With LAK on r2SCAN geometries, we obtain for Zn2SnO4 (P4122) doped with 3.1×10^21 cm^-3 Sb on Zn sites (12.5% substitution) (charge-neutral periodic doping, site bonded to 4 oxygen atoms, cell fixed to the undoped r2SCAN lattice, dopant site symmetry 2, no spin-orbit interaction) (remark: not checked against measurements; its carriers are neither clearly free nor bound) a shift of the lowest VBM sublevel (doped − undoped) of -0.236 eV, a spectral weight carried by the lowest component of the split valence band maximum of 23 %, a dopant-induced energy shift of the second-lowest-lying state split from the valence-band edge of -0.176 eV, a spectral weight of the second-lowest VBM-derived level of 7 %, a doping shift of the third-lowest level of the split valence-band edge of -0.012 eV and a spectral weight of the third-lowest split valence-band-edge level of 11 %.

With DFT (r2SCAN), we obtain for 4H-SiC (P63mc) at a substitutional Tl doping level of 7.6×10²⁰/cm³ (1.56% of C lattice sites) (neutral impurity under periodic boundary conditions, hexagonal-layer site surrounded by 4 Si, site-symmetry group 3m, cell held at the undoped r2SCAN lattice, without spin-orbit coupling) (remark: not checked against measurements; another form is close in energy, and other methods may prefer it) a change in energy with doping of the lowest level split from the top of the valence band, for majority spin of -0.119 eV, a spectral weight carried by the lowest level split from the top of the valence band, for majority spin of 86 %, a change in energy with doping of the next-to-lowest level split from the top of the valence band, for majority spin of 1.523 eV and a majority-spin spectral weight carried by the second-lowest level arising from the splitting of the valence band maximum (VBM) of 9 %.

Calculations on SiGe (F-43m) with N on 0.926% of the Ge sites (2.2×10²⁰ cm⁻³) (ordered alloy, periodic array of neutral dopants, at the undoped r2SCAN lattice, site symmetry 3m, no spin-orbit coupling) with LAK on r2SCAN geometries (remark: not checked against measurements) yield a change in energy with doping of the lowest level split from the top of the valence band, for majority spin of -0.026 eV, a spectral weight carried by the lowest level split from the top of the valence band, for majority spin of 64 %, a change in energy with doping of the next-to-lowest level split from the top of the valence band, for majority spin of 0.040 eV and a majority-spin spectral weight carried by the second-lowest level arising from the splitting of the valence band maximum (VBM) of 31 %.

With LAK on r2SCAN geometries, we obtain for P6_3mc InN with a substitutional Sn_In concentration of 4.5×10²⁰ cm⁻³ (1.39% of In sites) (periodic charge-neutral doping, pristine r2SCAN lattice constants, SOC not included) (remark: not checked against measurements) a shift of the lowest VBM sublevel (doped − undoped) of -0.277 eV, a spectral weight carried by the lowest component of the split valence band maximum of 7 %, a dopant-induced energy shift of the second-lowest-lying state split from the valence-band edge of -0.004 eV and a spectral weight of the second-lowest VBM-derived level of 92 %.